First-principles data

## Mo-Fe-Pt compound MoFePt2 (space group P4/mmm), (110) slab, 5.7-Å-thick slab
EAM (force field) results
surface energy σ: 2.39 J/m2

## Hf4CP4 (space group I4/mmm), (100) slab, 4.5-Å-thick slab
DFT-PBEsol results
calculated minimum vertical band gap: 0.636 eV

## Sn2GeSi (space group C2/m)
DFT-PBE results
volume: 28.7 A^3/atom

## ordered CdS0.8Se0.2 (space group R3m), (11-20) slab, 6.3-Å-thick slab
DFT-PBE results
calculated band gap: 1.68 eV

## tungsten dioxide (space group P63/mmc), 2D form, 1 layer thick
DFT (LDA) results
electron affinity (EA): 5.33 eV

## Ca3PCl3 (space group Pm-3m), V_Cl⁰, 28-atom simulation cell
PBE0@PBE results
calculated energy separation between the highest filled and lowest empty states: 1.863 eV
maximum local spin moment: 0.022 Bohr magnetons

## carobbiite (potassium fluoride), (001) slab, 21.2-Å-thick slab
DFT-PBEsol results
avg. NN distance r_NN: 2.636 Å
vertical distance between the film's topmost and bottommost nuclei: 18.57 Å
minimum nearest-neighbour distance: 2.620 Å

## ZnHg2S2Se (space group P3m1)
PET-OMat-S (machine-learned potential) results
volume: 25.8 A^3/atom